Simulation summary

At the PBE0-D3(BJ)//ωB97X-D3(BJ) level, ion-pair production in the gas phase (e + RuF(CO) → CO⁺ + RuF⁻ + e) (remark: not checked against measurements) shows a minimum energy thermochemically required for the reaction at 0 K of 14.91 eV.
According to transition-state theory on r2SCAN+rVV10, the reaction Ru(EtCp)* + H2 → RuH* + EtCpH on methylated amorphous SiO2 (a model of SiOCH), with 2.8 Si-CH3 and 1.4 OH per nm², carrying the product of O-H* + Ru(EtCp)2 → O-Ru(EtCp)* + EtCpH (1.45 nm² cell, gas at 10 Pa) (remark: not checked against measurements; a lower path may exist; a spin crossing wasn't calculated; one patch of a glass that a learned potential made; the precursor's own reaction is doubtful; the product can fall back, so it assumes a further step that takes 1 s; the slab may have a lower form) has a log10(net TOF / s⁻¹) at 150 °C, without competing reactions of -26.2, a log10(net TOF / s⁻¹) at 250 °C, without competing reactions of -21.5, a log10(net TOF / s⁻¹) at 350 °C, without competing reactions of -16.7 and a log10(net TOF / s⁻¹) at 450 °C, without competing reactions of -13.2.
At the optB88-vdW//rev-vdW-DF2 level, CH3C(CH2)CH3* on Al-terminated θ-CuAl2(001) (remark: the same calculation in rev-vdW-DF2 missed its lab check on binding energies) shows a Gibbs adsorption energy within the harmonic approximation at 200 °C and 10 Pa of 0.26 eV, a Gibbs adsorption energy within the harmonic approximation at 300 °C and 10 Pa of 0.53 eV and a Gibbs adsorption energy within the harmonic approximation at 400 °C and 10 Pa of 0.80 eV.
According to HSE06, Rh3Tl2S2 (space group R-3m) (r2SCAN structure) has an a-axis ρ₀λ figure of merit in the constant-mean-free-path approximation of 20.1 ×10⁻¹⁶ Ω m², a ρ₀λ product along c (constant mean free path approximation) of 18.8 ×10⁻¹⁶ Ω m² and a resistivity scaling figure of merit ρλ (constant-λ approximation, from orientation-averaged σ) of 19.6 ×10⁻¹⁶ Ω m².
According to r2SCAN, the recoil ejection of H from the surface of initially bare W(110), then modified (added H: 3.5 per nm²) (kick along the outward normal to the H atom, which has 3 H-W bonds to the surface and is outermost, 0.85 nm² cell at 0 K) (remark: this method missed its lab check on differences between elements' cohesive energies) has a rigid dissociation energy for loss of neutral H (no atoms relaxed) of 3.23 eV.
At the HSE06 on r2SCAN geometries level, hexagonal SiC (4H, P6₃mc) with 3.0×10²¹ Al atoms/cm³ occupying 6.25% of the Si positions (dopants: neutral and periodic, site: hexagonal, neighbors: 4 C, lattice: undoped r2SCAN, site symmetry: 3m, SOC: off) (remark: this method missed its lab check; another form is close in energy, and other methods may prefer it) shows a m*_opt along c (rigid-band model of the undoped host at the same hole density) of 1.03 m_e and a conductivity effective mass perpendicular to c for the undoped host with rigid bands at the same hole concentration of 1.12 m_e.
At the CCSD(T)//PBE0-D3(BJ) level, the gas-phase reaction B(iBu)3 → BH(iBu)2 + Me2C=CH2 (remark: not checked against measurements) shows a reaction enthalpy ΔHr at T = 298 K of 113.3 kJ/mol.
At the PBEsol ΔSCF on HSE06 geometries level, an O atom (bonded to 2 Si at 1.64 Å with an angle of 131°; 3.1 Å from the defect's centre; 0.9 Å into the amorphous SiO2 from the interface at the Si face (0001) of 4H-SiC) at a regular C-C bond with added H (charge 0; spin moment 1 μB; 1.0 Å into the 4H-SiC from the interface at the Si face (0001) of 4H-SiC) in a stack of 4H-SiC with SiO2 films on its polar faces (model 4) (remark: atoms' shifts narrowly missed their lab check; one small model of the interface; the passivant doesn't stay bonded at the defect; the named bond stays whole, and another breaks) shows an initial-state term of ΔEB(O 1s) relative to the same atom in the defect-free model of 0.04 eV and a final-state (screening) contribution to the O 1s binding energy shift relative to the same atom in the defect-free structure of 0.00 eV.
At the optB88-vdW//rev-vdW-DF2 level, COOH(ads) on TiN(100) with N/Ti termination (remark: the same calculation in rev-vdW-DF2 missed its lab check) shows an energy of formation from H2O(g), CH4(g) and H2(g) of 1.16 eV.
According to ωB97M-V//ωB97X-D3(BJ), dissociative electron attachment to gas-phase MoOClBr yielding Cl⁻ and MoOBr (remark: not checked against measurements) has a minimum energy thermochemically required for the reaction at 0 K of 0.83 eV.
According to HISS, Cu on Hf's site in HfZrO4 (space group Pc) (net spin 1 μB at charge -2 and 0 μB at charge -3) (remark: this method missed its lab check) has a (−2/−3) charge transition level above the VBM of 4.60 eV and a (−2/−3) charge transition level below the CBM of 1.90 eV.
According to transition-state theory on r2SCAN+rVV10, the reaction RuCpEt(CO)2 → Ru(C5H5)Et(CO)* + CO* (RuCpEt(CO)2 = dicarbonyl(cyclopentadienyl)(ethyl)ruthenium) on clean (111) surface of platinum (1.07 nm² surface unit cell, gas-phase pressure of 10 Pa) (remark: this method missed its lab check on sticking probabilities; its electronic state is in doubt) has a log10 of the prefactor of the reaction from the adsorbed state in s⁻¹ at 250 °C of 12.8 and a decadic logarithm of the rate coefficient in s⁻¹ for reaction out of the adsorbed state at 250 °C of 9.6.
At the LDA level, layered hexagonal (held flat) Ga0.75Sc0.25N with compensating vacancies on 2.08% of the cation sites and compensating vacancies on 2.08% of the N sites (stress-free, one quasi-random Ga35Sc12N47 cell) (remark: the same calculation in HSE06 missed its lab check) shows a calculated energy band gap (counting any defect levels) of 0.84 eV.
At the detailed balance with unit sticking on rev-vdW-DF2 level, cyclo[C(CH2CH3)CH2CH2CH2CH] adsorbed on Ir(111) (remark: this method missed its lab check on binding energies) shows a log10(kd/s⁻¹) for desorption at 200 °C of 2.8, a log10(kd/s⁻¹) for desorption at 300 °C of 5.6 and a log10(kd/s⁻¹) for desorption at 400 °C of 7.5.
According to rev-vdW-DF2 with spin-orbit coupling, a 5-layer stack of BN in Ab Bc Ca Bc Ab stacking (sites lettered from the bottom, anions in capitals) (remark: not checked against measurements) has a conduction band edge at M with respect to the vacuum level above the slab of -1.930 eV, a fraction of the CBM state localized on layer 1 from the bottom of 5 %, a fraction of the CBM state localized on layer 2 from the bottom of 18 %, a fraction of the CBM state localized on layer 3 from the bottom of 53 %, a fraction of the CBM state localized on layer 4 from the bottom of 18 % and a fraction of the CBM state localized on layer 5 from the bottom of 5 %.
According to ωB97M-V//ωB97X-D3(BJ), gaseous GaCl(NH3) (name: amminechlorogallium) has a change in cation energy upon geometry optimization from the neutral structure of -0.70 eV.
At the HSE06 level, a Ni substitutional on Si (Ni_{Si}) in 4H-SiC (space group P63mc) (4H polytype, charge +1, spin 1/2, on the hexagonal site of Si, about Cs symmetry, nucleus: Ni with 4 C at 1.92 to 1.94 Å, part of the defect and with the most spin) (remark: transition-metal guests' couplings missed their lab check; much of the isotropic part may be the PAW potential's error; the orbital term is left out, and may be large) shows a smallest-magnitude principal value of the ⁶¹Ni hyperfine tensor of -49.9 MHz, a nickel-61 hyperfine interaction tensor eigenvalue of second-largest magnitude of 66.0 MHz, a ⁶¹Ni principal hyperfine coupling constant (largest in magnitude) of 86.8 MHz and a core spin-polarization part of the ⁶¹Ni Fermi contact interaction of 62.0 MHz.
According to HSE06//r2SCAN+rVV10, O-modified Cl:Si0.5Ge0.5(100)-(2×1) (3.3 O adsorbed per nm², initially one Cl per dimer atom) (A = 1.23 nm² per surface cell) (remark: a rebuilt layer, which a real surface needn't reach; one random arrangement of the alloy; r2SCAN+rVV10 missed its lab check on level shifts) has an E_vac(modified) − E_vac(unmodified), each relative to the potential deep in the slab of 0.01 eV.
According to r2SCAN-D4/SMD//B3LYP-D4 with no outer waters, the aqueous conversion of [Mn(OH)2(H2O)4]⁺ (octahedral, quintet) to [Mn(OH)2(H2O)3]⁺ (square pyramidal, quintet) (water gained or lost referenced to the liquid) (remark: not checked against measurements) has a standard Gibbs energy change (ΔG°, 25 °C) of 5.8 kJ/mol.
According to LC-ωPBE-D3(BJ)/SMD//B3LYP-D4, the aqueous cleavage of the Si-Si bond of SiH3-SiH3 (a cluster model of silicon) by H2F3⁻ (3 further explicit waters, etchant at 1 mol/L, an alternative to the lowest path found, associative path) (remark: this method missed its lab check) has a Gibbs energy of activation at 25 °C taken as the largest increase from the reactants or any preceding minimum of 113.9 kJ/mol.
At the CCSD(T) with measured sublimation enthalpies level, the reaction Rh(C2H4)2(acac)(g) + 7 HCOOH(g) → Rh(s) + 16 CO(g) + 29/2 H2(g) (acac: acetylacetonate) shows a change in enthalpy on reaction, ΔH, at 298 K of 11.37 eV.
At the r2SCAN level, an O atom (bonded to 3 In; 3.46 Å from the defect) at interstitial H (charge +1; as a hydroxyl; nearest metals Zn at 2.5 Å, In at 2.7 Å, Zn at 2.7 Å, In at 2.8 Å and Zn at 2.8 Å) in a-In–Ga–Zn–O with cation ratio In:Ga:Zn = 3:1:1 (remark: not checked against measurements; a learned potential made the glass; without the cell's charged background, about 0.2 eV higher per unit of positive charge; with the core hole its sign may differ) shows a ΔEB(O 1s, initial state) with respect to the pristine-film O average of -0.41 eV and an O 1s binding energy shift in the initial-state approximation, relative to the same atom without the defect of 0.08 eV.
According to PBEsol ΔSCF on r2SCAN+rVV10 geometries, a surface Al atom (bonded to 6 O; 0.7 Å below the adsorbate-free surface's top heavy atom) beside the adsorbed product of the step SiMe3Cl → SiMe3* + Cl* on clean α-Al2O3(0001) (at a coverage of 0.73/nm²) (remark: its lab check passed, but had no case like this; the product may have lower forms) has an Al 2p3/2 BE shift from the substrate signal of 0.04 eV.
According to r2SCAN, a Pt substitutional on Ti (Pt_{Ti}) in Al3Ti (space group I4/mmm) (Δμi ≤ 0 and vacancy E_f ≥ 0 as the only bounds on the rich limits, no limits from other compounds) (remark: not checked against measurements) has a solution energy of Pt under Ti-rich conditions, relative to bulk Pt of 0.20 eV and a solution energy of Pt under Al-rich conditions, relative to bulk Pt of -1.54 eV.